When Ce3CBi [Pm-3m, No. 221] is calculated with r2SCAN meta-GGA, the wavelength (dip in reflectance) is 600 nm and the reflectance (dip in reflectance) is 33 %. When CsLaCdTe3 [Cmcm] is calculated with r²SCAN+rVV10, the field gradient Vzz (Cs) is 1.37 ×10²¹ V/m², the field gradient's asymmetry (Cs) is 0.62, the quadrupole coupling size (Cs) is 0.114 MHz, the highest NQR line (Cs) is 0.023 MHz, the field gradient Vzz (La) is 4.36 ×10²¹ V/m² and the field gradient's asymmetry (La) is 0.18. We ran r2SCAN meta-GGA on LaBiF6 [Amm2, No. 38] and found that its formation energy is -3.54 eV per atom. We ran r2SCAN meta-GGA on Ti6IrBi [Pm-3, No. 200] and found that its nearest neighbours (Ti–Ti) is 2.40 Å, its nearest neighbours (Ti–Ir) is 2.84 Å and its nearest neighbours (Ti–Bi) is 2.91 Å. When La4NSe2S [P2/m] is calculated with r²SCAN+rVV10, the field gradient Vzz (N) is 0.33 ×10²¹ V/m², the field gradient's asymmetry (N) is 0.92, the quadrupole coupling size (N) is 0.164 MHz, the highest NQR line (N) is 0.161 MHz, the field gradient Vzz (S) is -0.39 ×10²¹ V/m² and the field gradient's asymmetry (S) is 0.15. When C18H14Cl2PdS2 [P-1, No. 2] is calculated with r²SCAN+rVV10, the electrons per atom (filled shells, Pd 4d) is 8.9, the band centre from the valence band top (filled shells, Pd 4d) is -1.95 eV, the electrons per atom (filled shells, C 2p) is 3.1, the electrons per atom (filled shells, H 1s) is 0.7, the band centre from the valence band top (filled shells, H 1s) is -5.63 eV and the electrons per atom (filled shells, S 3p) is 3.8. When Ag3BiF7 [Cm] is calculated with r2SCAN meta-GGA, the shear modulus is 11.3 GPa, the Young's modulus is 31.7 GPa, the Poisson ratio is 0.40, the density is 6.42 g/cm³, the hydrostatic bulk modulus is 41.4 GPa and the universal anisotropy index is 1.8. When C10H10N4O2 [C2/c] is calculated with r²SCAN+rVV10, the electrons per atom (filled shells, N 2p) is 3.5 and the band centre from the valence band top (filled shells, N 2p) is -4.80 eV. When Cs3PuS3 [P-1, No. 2] is calculated with r²SCAN+rVV10, the nearest neighbours (Pu–S) is 2.60 Å and the nearest neighbours (Cs–S) is 3.34 Å. We ran HSE06 hybrid DFT on La5Sn2O12 [C2/m] and found that its computed band gap is 0.00 eV. When CoNi14As [Amm2, No. 38] is calculated with HSE06 hybrid DFT, the computed band gap is 0.00 eV. We ran r²SCAN+rVV10 on Tl2CdUS4 [P2/m, No. 10] and found that its electrons per atom (filled shells, U 5f) is 2.9, its band centre from the valence band top (filled shells, U 5f) is -1.07 eV, its electrons per atom (filled shells, S 3p) is 4.6 and its band centre from the valence band top (filled shells, S 3p) is -3.14 eV. When MnGaRuO6 [P4_2nm, No. 102] is calculated with r²SCAN+U, the magnetisation is 0.003 T and the spin polarisation at Fermi level is -12 %. We ran r2SCAN meta-GGA on Zr2Ru4Ga3 [C2/m, No. 12] and found that its resistivity times mean free path along worst axis is 54.9 ×10⁻¹⁶ Ω m² and its spin polarisation of current is 17 %. When Zr6RuZn [I4/mmm] is calculated with r2SCAN meta-GGA, the colour CIELAB (L*) is 82, the colour CIELAB (a*) is 0.00, the colour CIELAB (b*) is 7 and the colour CIELAB (C*) is 7. When TiRh2Al3 [P4/mmm] is calculated with r2SCAN meta-GGA, the elastic constant (C11) is 299 GPa, the elastic constant (C12) is 86.2 GPa, the elastic constant (C13) is 125 GPa, the elastic constant (C33) is 203 GPa, the elastic constant (C44) is 126 GPa and the elastic constant (C66) is 102 GPa.